First-principles data

compound & space group & system & theory & result & experiment \\
\hline
SiOS & I$\bar{4}$3m & - & a learned potential, at 300 K with vibrations, on a structure that the potential relaxed and DFT didn't & volume at 300 K from a machine-learned potential including vibrational effects 24.03 Å³/atom & - \\
MoMgCa$_2$H$_6$ & Fm$\bar{3}$m & - & DFT (r2SCAN) & shear modulus G 55 GPa; Young's modulus E 133 GPa & - \\
Al$_4$HfC$_4$ & P6$_3$mc & temperature: 300 & Boltzmann equation in the hybrid HSE06 & mean phonon thermal conductivity at 300 K from Boltzmann transport with the HSE06 hybrid functional 19.29 W/mK; HSE06 Boltzmann-transport lattice thermal conductivity κ$_l$ along the poorest-conducting direction at 300 K 8.65 W/mK; κ$_L$ anisotropy (max/min) at 300 K from the HSE06 phonon BTE 2.85; mean relative phonon linewidth at 300 K (BTE, HSE06) 1.02 %; κ$_C$/(κ$_P$ + κ$_C$) at 300 K (phonon BTE, HSE06) 1.17 % & - \\
NiMg$_4$Ge & P4/nbm & - & DFT (r2SCAN) & mean atomic volume 19 Å³/atom & - \\
Bi$_2$Pb$_4$Te & R$\bar{3}$m & - & DFT (r2SCAN) & T$_{vis}$ (daylight, 10 nm thick film) 12 %; plasmonic figure of merit −ε′/ε″ at 350 nm 2.54; reflectivity R(λ = 350 nm) 80 %; reflectance contrast between polarisations at 350 nm 3 points & - \\
GaZr$_2$N & P6$_3$/mmc & - & DFT (r2SCAN) & shear modulus G 99 GPa; Young's modulus E 244 GPa & - \\
Ni$_3$Ge & Pmmn & - & DFT (r2SCAN) & D$_{calc}$ 9.36 g cm⁻³; energy relative to competing phases 38 meV/atom; E$_{coh}$ 4.67 eV/atom; DOS at the Fermi level 0.57 per eV per atom & - \\
W$_2$NdCsO$_8$ & C2/c & - & DFT (r2SCAN) & lattice thermal conductivity along the a axis at 300 K from the Boltzmann transport equation with r2SCAN 2.95 W/mK; b-axis κ$_l$ at T = 300 K obtained by solving the BTE with the r²SCAN functional 2.75 W/mK; lattice thermal conductivity along [001] at 300 K obtained by solving the BTE with r2SCAN force constants 3.35 W/mK; phonon mean free path at 50% cumulative lattice thermal conductivity at 300 K (BTE, r2SCAN) 20.5 nm; average lattice thermal conductivity κ$_L$ at 300 K without isotope scattering (Boltzmann transport equation, r2SCAN) 3.00 W/mK; relative weight of four-phonon processes in the scattering of heat-conducting phonons at 300 K (r2SCAN Boltzmann transport) 6.0 % & - \\
chalcopyrite zinc germanium nitride & - & - & hybrid DFT (HSE06) & theoretical bandgap 3.0 eV & ZnGeN2 (Pna21): band gap 3.4 eV (direct) \\
NiCoFe$_2$ & F$\bar{4}$3m & - & DFT (r2SCAN) & D$_{calc}$ 8.40 g cm⁻³; energy relative to competing phases 176 meV/atom; E$_{coh}$ 4.66 eV/atom; DOS at the Fermi level 1.40 per eV per atom & - \\
Tb4PtGa12 & No. 229 & - & r2SCAN, Reuss's bound at 300 K & B$_R$ (300 K, r2SCAN) 84.5 GPa & - \\
AgNaSb$_2$ & P2$_1$2$_1$2$_1$ & - & perturbation theory (r2SCAN) & ε$_∞$ used in AMSET 15.7 & - \\
SnIn$_2$CdP$_4$ & I$\bar{4}$ & - & DFT (r2SCAN) & formation energy from the elements -0.3 eV/atom & - \\
NbSI2 & C2 & - & r2SCAN+D4 & formation energy from the elements -0.7 eV/atom & - \\
Li5Si2B12 & Amm2 & - & DFT (r2SCAN) & D$_{calc}$ 1.80 g cm⁻³; energy relative to competing phases 72 meV/atom; E$_{coh}$ 5.00 eV/atom & - \\
WYBaRbO$_6$ & P4$_2$/mmc & - & DFT (r2SCAN) & D$_{calc}$ 6.68 g cm⁻³; energy relative to competing phases 13 meV/atom; E$_{coh}$ 6.17 eV/atom & - \\
Mg$_{11}$Ba$_2$Tl$_2$Sb$_2$F$_{34}$ & P$\bar{1}$ & - & DFT (r2SCAN) & formation energy from the elements -3.4 eV/atom & - \\
MgSi$_2$O$_5$ & P2/c & - & r2SCAN, harmonic & minimum optical phonon frequency at q = 0 (r2SCAN, imaginary given as negative) 33 1/cm; highest zone-centre mode frequency from r²SCAN, neglecting LO–TO splitting 1209 1/cm; lowest r2SCAN vibrational frequency among modes that double the unit cell (negative for an imaginary mode) -16 1/cm; ω$_{max}$ (r2SCAN) 1280 1/cm & - \\
B3ON2F & P21 & - & r2SCAN+rVV10 & incompressibility 48 GPa & - \\
Na5AgAl2F12 & R3 & - & DFT (r2SCAN) & mean atomic volume 12 Å³/atom & - \\
HgSrNaKSbAs & Pmc2$_1$ & - & hybrid DFT (HSE06) & theoretical bandgap 0.6 eV & - \\
Zn$_2$CuNi$_2$Ca & Cmmm & - & DFT (r2SCAN) & r2SCAN resistivity of a square wire of width 8 nm at 300 K 14.5 micro-ohm cm & - \\
Bi$_2$Ir$_3$TiHf$_2$Sb & I$\bar{4}$m2 & - & Meep, on r2SCAN with the gap of HSE06 & wire-grid extinction ratio (ER) at λ = 365 nm 57.0 dB; transmittance of the wire-grid polariser at a wavelength of 365 nm 57 % & - \\
TaAs$_4$ & C2/c & - & r2SCAN+rVV10 & principal plasma energy ratio ħω_p,mid/ħω_p,max 0.96; flat-surface absorptance averaged over the solar spectrum 51 %; T$_{vis}$ (daylight, 10 nm thick film) 26 %; plasmonic figure of merit −ε′/ε″ at 633 nm 0.00; reflectivity R(λ = 633 nm) 47 %; reflectance contrast between polarisations at 633 nm 4 points & - \\
Na7CN2 & P-3m1 & - & DFT (r2SCAN) & mean atomic volume 28 Å³/atom & - \\
TiCu$_2$BaTe$_4$ & P3$_1$21 & temperature: 600, bands: hse06, carriers: electrons, doping: 19 & AMSET without the carriers' screening of phonons (r2SCAN's bands fitted to HSE06's, with spin-orbit coupling) & Seebeck coefficient calculated with AMSET at 600 K and an electron concentration of 10¹⁹ cm⁻³ -469 uV/K; n-type PF_max at 600 K calculated with AMSET 4.5 μW/(cm K²); n-type PF_max at 600 K (AMSET, best axis) 6.4 μW/(cm K²); thermoelectric power factor (PF) anisotropy ratio, best/worst axis, with electron doping optimised for the best axis (AMSET, T = 600 K) 6.1; maximum figure of merit zT under electron doping at 600 K using an assumed lattice thermal conductivity 0.26 & - \\
Al$_6$MgSc & Fm$\bar{3}$m & - & DFT (r2SCAN) & mean atomic volume 17 Å³/atom & - \\
InC3Te & P-6 & - & hybrid DFT (HSE06) & theoretical bandgap 0.0 eV & - \\
MoRuP & Pnma & - & DFT (r2SCAN) & incompressibility 277 GPa & - \\
Ti$_3$B$_4$N & R$\bar{3}$m & - & DFT (r2SCAN) & magnetic moment 0.0 μB/atom & - \\
Y3AlSi5 & I41md & (118) surface & DFT (PBEsol) & specific surface energy 0.9 J/m^2 & - \\
BeCP$_2$ & I$\bar{4}$2d & (114) surface & r2SCAN+rVV10 & specific surface energy 1.4 J/m^2 & - \\